Simulation summary

1. an O vacancy with added F near the interface of amorphous SiO2 on amorphous InGaZnO4 (model 2), 2.1 Å into the amorphous InGaZnO4 from interface 2: r2SCAN (remark: one site in one model; a lower structure may be missing; not checked against measurements) F binding energy relative to interstitial F 7.0 Å into a-InGaZnO4, positive if bound, E_F at the VBM of a-InGaZnO4 0.57 eV, binding energy (positive if bound) relative to interstitial F 7.0 Å into the amorphous InGaZnO4, Fermi level at mid-gap of amorphous InGaZnO4 1.11 eV, E_b (positive if bound) vs. interstitial F 7.0 Å into amorphous InGaZnO4, E_F at the conduction band minimum of amorphous InGaZnO4 1.11 eV